Ca₃SbH(BH₄)₂ (P2₁); HSE06; theoretical Eg^dir 2.71 eV; theoretical band gap with SOC 2.61 eV
Sr₃H₃I₂Br (Pmm2); HSE06; theoretical Eg^dir 4.33 eV
CaB₂C₂ (I4/mcm); HSE06; theoretical Eg^dir 1.67 eV; volumetric mass density 2.70 g cm⁻³; energy above the convex hull of competing phases -61 meV per atom
double perovskite Ba₂HoSbO₆; r2SCAN (remark: 4f levels left out); theoretical Eg^dir 4.63 eV
LiHfON (Pmmn); HSE06; theoretical Eg^dir 3.07 eV
Li₈As₂Te (Immm); r2SCAN; theoretical Eg^dir 1.82 eV
La₂ThO₄F₂ (P3̄m1); HSE06; theoretical Eg^dir 6.08 eV
CuAlI4 (P-43m); r²SCAN+rVV10; theoretical Eg^dir 0.70 eV
Cs₂LiTlF₆ (Fm3̄m); HSE06; theoretical Eg^dir 5.45 eV
Cs₃Nb₂Cl₁₅ (P1̄); HSE06; theoretical Eg^dir 3.04 eV
ZrCl4 (Cmmm); HSE06; theoretical Eg^dir 3.27 eV
LiBH4 (P213); HSE06; theoretical Eg^dir 7.58 eV